Q: What does HSE06 give for Sr2CaIn3Bi6 [C2/m] (+1.5% shear strain between [001] and [010])?
A: The computed band gap is 0.00 eV.

Task: estimate the WC result for the beryllium zinc telluride BeZn$_3$Te$_4$ [P-43m, #215] ((001) plane strained biaxially by -1.5%).
Answer: computed band gap 1.68 eV

Q: What does LAK give for sodalite-type Sr$_4$Al$_6$O$_{12}$Te?
A: The computed band gap is 3.26 eV.

Q: What does r2SCAN give for In5AlN4As2 [P3m1]?
A: The computed band gap is 0.00 eV.